GGA-PBEsol gives a La dopant on an Y site in yttrium monobromide (space group P-3m1, No. 164) (with 5.56% lanthanum) (remark: doubtful: the cells may differ in a second way, such as a distortion that only some of them made, so their differences needn't come from the stated change) a N(E) within ~0.4 eV of EF of 0.944 states/eV per atom. GGA-PBE gives a vanadium dopant on a Zr site (site 1 of 2) in TiZr2SiO8 (space group I-4m2, No. 119) (substitution level 1/6) (remark: doubtful) a total magnetic moment per cell of 0.998 Bohr magnetons. MS2 predicts that a (100)-oriented Ga2PAs surface (space group Pmn2_1, No. 31) (slab thickness = 4.0 Å) (remark: doubtful: it includes the strain energy of another functional's geometry) has an E_surf of 0.58 J m-2. PET-OMat-S (machine-learned potential) gives a Zn dopant on an Al site (site 3 of 5) in Al10MoW (space group P312, No. 149) (substitution level 1/30) a ΔE_sub of 0.44 eV. In the lab, V2O5 (Pmmn) shows an electron affinity of 6.46 eV. LDA predicts that the (010) surface of V2O5 (space group Pmmn) (17.4 Å film) has an electron affinity (EA) of 6.03 eV. GGA-PBEsol predicts that a (010)-oriented AlIn2P2Sb surface (space group Imm2, No. 44) (slab thickness = 10.6 Å) has an E_vac − E_VBM of 4.65 eV. PET-OMAD-S (machine-learned potential) predicts that monoclinic GaAlO3 has an average volume per atom of 10.1 Å³ per atom. optB86b-vdW gives a (11-20)-oriented CuCo surface (space group P-6m2, No. 187) (slab thickness = 8.6 Å) a computed electronic band gap of 0.00 eV. GGA-PBEsol gives the (100) surface of AlGa2N3 (space group Imm2) (9.5 Å film) an E_surf of 2.11 J m-2. GGA-PBE gives a (100)-oriented PbCdPt surface (space group P4/nmm, No. 129) (slab thickness = 14.2 Å) an average nearest-neighbour interatomic distance of 2.779 angstrom, a film thickness t from the outermost nuclear positions of 12.44 angstrom and a shortest interatomic distance of 2.695 angstrom. r²SCAN gives neutral antisite Co on the Ag sublattice in AgCo (space group R-3m, No. 166) (supercell size: 32 atoms, chemical potential limit: Co-rich) (remark: doubtful: it includes the strain energy of another functional's geometry) a ΔEf of 0.60 eV. PET-MAD-S 1.6+D3(BJ) (machine-learned potential) predicts that K5Cl3Br2 (space group R-3m) has a formation enthalpy of -2.26 eV/atom.